Calculated properties

PBEsol run on ordered W₀.₅Mo₀.₅O₃, 2D sheet, uniaxial ΔL/L_0 = -1% along the in-plane direction orthogonal to a shortest lattice vector (remark: doubtful) finished: electron affinity = 7.69 eV